Simulation summary

crystal & symmetry & theory & result \\
\hline
CuIn2Se4 & I-4 & r2SCAN+rVV10 & bulk elastic modulus 39 GPa \\
IrPt2Zn3 & Cmmm & r²SCAN & N(EF) 0.16 per eV per atom \\
Ag3OF2 & C2/m & r²SCAN & magnetic moment per atom 0.00 μB/atom \\
Cs4V2Se7 & C2/m & r2SCAN+rVV10 & electron effective mass mn* (density of states) 2.2 m0; conduction-band effective DOS at 300 K 8.2e+19 cm^-3; energy separation between the two lowest conduction bands 0.01 eV; hole effective mass mh* 0.61 m0; density of states effective mass of holes 1.1 m0; valence band effective density of states Nv at 300 K 2.9e+19 cm^-3 \\